Computed values

| compound | space group | system | functional | remark | result |
|---|---|---|---|---|---|
| Rh2O3(III)-type In2O3 | - | hole-type charge carriers | r²SCAN with spin–orbit coupling | The holes are so heavy that they may hop rather than move in bands, which the calculation assumes | maximum S²σ/τ at room temperature 22 ×10¹⁰ W/(m K² s) |
| Mg5Au3Zn | P63/mcm, no. 193 | gold-197 Mössbauer spectra | DFT (r2SCAN) | - | Au quadrupole splitting -1.09 mm/s; EFG tensor eigenvalue Vzz for Au -9.05 ×10²¹ V/m²; Au quadrupolar asymmetry parameter ηQ 0.94 |
| V2Rh3Pt4 | C2/m | - | r²SCAN with spin–orbit coupling | - | μ_orb of V (spins ∥ [−0.43 0 1]) 0.011 μB |
| a-Ba0.6Al0.4O1.2 gate dielectric on Si | - | - | r²SCAN with hybrid band edges | a learned potential made the glass; this method failed its lab check | conduction band offset of the insulator with respect to the semiconductor 1.59 eV |
| La2AgAu2 | P4/mbm, no. 127 | gold-197 Mössbauer spectra | DFT (r2SCAN) | - | Au quadrupole splitting 2.03 mm/s; EFG tensor eigenvalue Vzz for Au 19.1 ×10²¹ V/m²; Au quadrupolar asymmetry parameter ηQ 0.07 |
| C11H11F5O3S | P-1 | - | r²SCAN+rVV10 shifted to the HSE06 gap | - | Abbe number (νd) 9.2 |
| Mn3S4 | P-1, no. 2 | - | DFT (r2SCAN) | - | asymptotic Curie temperature -493 K |
| RhPt6Zn | P4/mmm, no. 123 | - | r²SCAN with spin–orbit coupling | - | Rh orbital magnetic moment (spin quantization axis along c) 0.004 μB; Rh orbital moment for magnetization along the a axis 0.041 μB |